gaseous NiFCl (name: chlorofluoronickel) was studied in PBE0-D3(BJ)//ωB97X-D3(BJ) (remark: not checked against measurements), where its vertical ionization energy equals 11.51 eV, its vertical electron affinity equals 2.43 eV, its adiabatic electron affinity equals 2.49 eV and its anion vertical detachment energy equals 2.68 eV.